Simulation summary

r²SCAN run on Y₂Zn₂Te (P6̄m2) finished: Y 4d PDOS at EF (states/eV/Y atom) = 1.01, Zn 3d PDOS at EF (states/eV/Zn atom) = 0.015, Te 5s PDOS at EF (states/eV/Te atom) = 0.009, Te 5p PDOS at EF (states/eV/Te atom) = 0.050